Simulation summary

LaCuAuSn2 in P4/nmm by DFT (r2SCAN) -> density 9.28 g/cm³
NiCoCm2O6 in R-3 by r2SCAN+U -> density 10.62 g/cm³, net moment 3 μB per formula unit, formation energy with spin-orbit coupling -2.368 eV/atom
Sn<sub>2</sub>PdMgLa in I-4m2, no. 119 by DFT (r2SCAN) -> density 6.98 g/cm³
IrAlSrO<sub>6</sub> in P312, no. 149 by DFT (r2SCAN) -> density 5.64 g/cm³
alpha-FeSO<sub>3</sub>·3H<sub>2</sub>O by r2SCAN+U+rVV10 -> density 2.52 g/cm³; vs lab value: density = 2.55 g/cm³
RuAgBa<sub>2</sub>O<sub>6</sub> in Pmmn, no. 59 by DFT (r2SCAN) -> density 6.75 g/cm³
NiKRb<sub>2</sub>F<sub>6</sub> in I4/mmm, no. 139 by r2SCAN+U -> density 3.83 g/cm³
Sn<sub>3</sub>AlPt<sub>4</sub>Y<sub>2</sub> in P-4m2, no. 115 by DFT (r2SCAN) -> density 10.7 g/cm³
Rh<sub>4</sub>Ba<sub>3</sub>Sb<sub>4</sub> in Immm, no. 71 by r2SCAN+rVV10 -> density 7.65 g/cm³
ScAuBa<sub>2</sub>O<sub>6</sub> in R-3m, no. 166 by DFT (r2SCAN) -> density 7.04 g/cm³
AuAgY<sub>2</sub>Se<sub>4</sub> in P-6m2, no. 187 by r2SCAN+rVV10 -> density 5.55 g/cm³
TiGa<sub>2</sub>F<sub>6</sub> in P-3m1, no. 164 by r2SCAN+U+rVV10 -> density 3.34 g/cm³
TlAl(SO4)2 in P-3m1 by DFT (r2SCAN) -> density 4.06 g/cm³
KY(BH4)4 in Cmcm by DFT (r2SCAN) -> density 1.24 g/cm³
Ta<sub>2</sub>CuSr<sub>3</sub>O<sub>9</sub> in C2/m, no. 12 by DFT (r2SCAN) (remark: elastically unstable) -> density 7.16 g/cm³
TiH<sub>2</sub>Cl<sub>3</sub> in P6<sub>3</sub>/mmc, no. 194 by r2SCAN+U+rVV10 -> density 2.10 g/cm³